Simulation summary

Crystal & Space group & Method & Result \\
\hline
CuCo6Sc12 & Im-3 & r2SCAN & orbital-resolved DOS at EF for Sc 3d (eV⁻¹ per Sc atom) 0.69; orbital-resolved DOS at EF for Co 3d (eV⁻¹ per Co atom) 0.49; orbital-resolved DOS at EF for Cu 3d (eV⁻¹ per Cu atom) 0.041 \\
Al12Cu5La2 & R-3m & r2SCAN & orbital-resolved DOS at EF for La 5d (eV⁻¹ per La atom) 0.51; orbital-resolved DOS at EF for La 4f (eV⁻¹ per La atom) 0.21; orbital-resolved DOS at EF for Cu 3d (eV⁻¹ per Cu atom) 0.093; orbital-resolved DOS at EF for Al 3p (eV⁻¹ per Al atom) 0.26 \\
AlCoLa & Pbcm & r2SCAN & orbital-resolved DOS at EF for La 5d (eV⁻¹ per La atom) 0.53; orbital-resolved DOS at EF for La 4f (eV⁻¹ per La atom) 0.064; orbital-resolved DOS at EF for Co 3d (eV⁻¹ per Co atom) 0.68; orbital-resolved DOS at EF for Al 3p (eV⁻¹ per Al atom) 0.30 \\
GaZn4La5 & P4/mmm & r2SCAN & orbital-resolved DOS at EF for La 5d (eV⁻¹ per La atom) 1.27; orbital-resolved DOS at EF for La 4f (eV⁻¹ per La atom) 0.14; orbital-resolved DOS at EF for Zn 3d (eV⁻¹ per Zn atom) 0.017; orbital-resolved DOS at EF for Ga 4s (eV⁻¹ per Ga atom) 0.045; orbital-resolved DOS at EF for Ga 4p (eV⁻¹ per Ga atom) 0.58 \\
GaFe3Nb2 & P6_3/mmc & r2SCAN & orbital-resolved DOS at EF for Nb 4d (eV⁻¹ per Nb atom) 1.39; orbital-resolved DOS at EF for Fe 3d (eV⁻¹ per Fe atom) 0.77; orbital-resolved DOS at EF for Ga 4s (eV⁻¹ per Ga atom) 0.029; orbital-resolved DOS at EF for Ga 4p (eV⁻¹ per Ga atom) 0.27 \\
ordered Sn0.75Ge0.25Se & P2/c & r2SCAN+rVV10 & orbital-resolved DOS at EF for Sn 5s (eV⁻¹ per Sn atom) 0.002; orbital-resolved DOS at EF for Sn 5p (eV⁻¹ per Sn atom) 0.005; orbital-resolved DOS at EF for Ge 4s (eV⁻¹ per Ge atom) 0.001; orbital-resolved DOS at EF for Ge 4p (eV⁻¹ per Ge atom) 0.005; orbital-resolved DOS at EF for Se 4p (eV⁻¹ per Se atom) 0.003 \\
CeEuO2Br2 & P4mm & r2SCAN+rVV10 & orbital-resolved DOS at EF for Ce 5d (eV⁻¹ per Ce atom) 0.041; orbital-resolved DOS at EF for Ce 4f (eV⁻¹ per Ce atom) 4.68; orbital-resolved DOS at EF for Eu 5d (eV⁻¹ per Eu atom) 0.073; orbital-resolved DOS at EF for Eu 4f (eV⁻¹ per Eu atom) 3.64; orbital-resolved DOS at EF for O 2p (eV⁻¹ per O atom) 0.088; orbital-resolved DOS at EF for Br 4p (eV⁻¹ per Br atom) 0.026 \\
Ir3TiZr2 & Imma & r2SCAN & orbital-resolved DOS at EF for Zr 4d (eV⁻¹ per Zr atom) 0.57; orbital-resolved DOS at EF for Ti 3d (eV⁻¹ per Ti atom) 0.38; orbital-resolved DOS at EF for Ir 5d (eV⁻¹ per Ir atom) 0.20 \\
CuY2Ge & Amm2 & r2SCAN & orbital-resolved DOS at EF for Y 4d (eV⁻¹ per Y atom) 0.71; orbital-resolved DOS at EF for Cu 3d (eV⁻¹ per Cu atom) 0.088; orbital-resolved DOS at EF for Ge 4s (eV⁻¹ per Ge atom) 0.008; orbital-resolved DOS at EF for Ge 4p (eV⁻¹ per Ge atom) 0.12 \\
Cu4Pd2Y3 & C2/m & r2SCAN & orbital-resolved DOS at EF for Y 4d (eV⁻¹ per Y atom) 0.99; orbital-resolved DOS at EF for Pd 4d (eV⁻¹ per Pd atom) 0.14; orbital-resolved DOS at EF for Cu 3d (eV⁻¹ per Cu atom) 0.087 \\
In6LaSr & Pmm2 & r2SCAN & orbital-resolved DOS at EF for Sr 4d (eV⁻¹ per Sr atom) 0.36; orbital-resolved DOS at EF for La 5d (eV⁻¹ per La atom) 0.68; orbital-resolved DOS at EF for La 4f (eV⁻¹ per La atom) 0.10; orbital-resolved DOS at EF for In 5s (eV⁻¹ per In atom) 0.059; orbital-resolved DOS at EF for In 5p (eV⁻¹ per In atom) 0.27 \\
Rh2CuIn & Fm-3m & r2SCAN & orbital-resolved DOS at EF for Rh 4d (eV⁻¹ per Rh atom) 1.11; orbital-resolved DOS at EF for Cu 3d (eV⁻¹ per Cu atom) 0.47; orbital-resolved DOS at EF for In 5s (eV⁻¹ per In atom) 0.042; orbital-resolved DOS at EF for In 5p (eV⁻¹ per In atom) 0.16 \\
Y4CO3 & P2/c & r2SCAN & orbital-resolved DOS at EF for Y 4d (eV⁻¹ per Y atom) 0.43; orbital-resolved DOS at EF for C 2p (eV⁻¹ per C atom) 0.079; orbital-resolved DOS at EF for O 2p (eV⁻¹ per O atom) 0.051 \\
La2Pt6Ge & C2/m & r2SCAN & orbital-resolved DOS at EF for La 5d (eV⁻¹ per La atom) 0.29; orbital-resolved DOS at EF for La 4f (eV⁻¹ per La atom) 0.043; orbital-resolved DOS at EF for Pt 5d (eV⁻¹ per Pt atom) 0.24; orbital-resolved DOS at EF for Ge 4s (eV⁻¹ per Ge atom) 0.10; orbital-resolved DOS at EF for Ge 4p (eV⁻¹ per Ge atom) 0.36 \\
Ga6ZnCa2 & C2/m & r2SCAN & orbital-resolved DOS at EF for Ca 3d (eV⁻¹ per Ca atom) 0.30; orbital-resolved DOS at EF for Zn 3d (eV⁻¹ per Zn atom) 0.020; orbital-resolved DOS at EF for Ga 4s (eV⁻¹ per Ga atom) 0.070; orbital-resolved DOS at EF for Ga 4p (eV⁻¹ per Ga atom) 0.27 \\
IrRh5Ta6 & Immm & r2SCAN & orbital-resolved DOS at EF for Ta 5d (eV⁻¹ per Ta atom) 0.85; orbital-resolved DOS at EF for Rh 4d (eV⁻¹ per Rh atom) 0.36; orbital-resolved DOS at EF for Ir 5d (eV⁻¹ per Ir atom) 0.33 \\